DFT results

## BiAgBaTe3(010) surface [P21/m], 6.8 Å film
HLE16 results
IP: 5.55 eV

## cobalt(II) tellurite(001) surface [Pnma], 7.9 Å film
PBEsol+DMFT results
remark: not the ground state
largest screened d-shell local moment in the paramagnetic phase: 2.884 μ_B
maximum instantaneous local moment of a d shell: 2.908 μ_B

## GaRh2CaSi [I4mm], Al-for-Ga substitution, 1 in 5
r²SCAN results
unit cell dimension a: 4.158 Å
unit cell dimension c: 10.06 Å
mean dopant–neighbour distance over the 5 closest atoms: 2.481 Å
relative change in mean atomic volume: 0.124 %

## ordered ZnS0.25Se0.25Te0.5 [I-4], neutral antisite Te on the S sublattice, 32-atom cell
r²SCAN results
computed maximum bandgap in the neighbourhood of the Fermi energy: 1.870 eV
computed ε(lowest unoccupied) − ε(highest occupied): 1.870 eV

## Cs3SO4F [P-43m], Se-for-F substitution, 1 in 4
SevenNet-l3i5 (machine-learned potential) results
substitution energy E_sub: 5.35 eV

## BiFr3 [I4/mmm]
optB88-vdW results
electronic density of states near the Fermi level (within about 0.4 eV): 0.735 states/eV per atom

## Sr6N2OF3 [C2/m]
MS1 results
remark: doubtful: it includes the strain energy of another functional's geometry
formation enthalpy: -2.10 eV per atom

## PtY5Se4 [I4/mmm]
r2SCAN+D3(BJ) results
remark: doubtful
electronic density of states near the Fermi level (within about 0.2 eV): 0.450 states/eV per atom